Computed values

hexagonal Zr₁₀Ga₃Bi₃ (P6̄2m, hexagonal) / r2SCAN meta-GGA / quadrupole coupling size (Bi): 240 MHz / highest NQR line (Bi): 37.0 MHz
orthorhombic CsHg₂AlS₄ (I222, orthorhombic) / r2SCAN+rVV10 / band centre from the valence band top (filled shells, S 3p): -1.60 eV
tetragonal IrGe₂ (I4/mcm, tetragonal) / r2SCAN meta-GGA / calculated band gap: 0.00 eV
SmHoY2N4 (P2/m) / r2SCAN meta-GGA (remark: 4f levels left out) / calculated band gap: 0.41 eV